Computed values

Within r2SCAN, Mn5Si3-type Zr5Si3 is found to have a formation energy of -0.87 eV per atom. Experiment gives Zr5Si3 (P63/mcm) a formation enthalpy of -613 kJ/mol.
Within linear response in r2SCAN, ZnTi6N4 (space group Cmcm) is found to have an electron-phonon coupling λ of 0.40.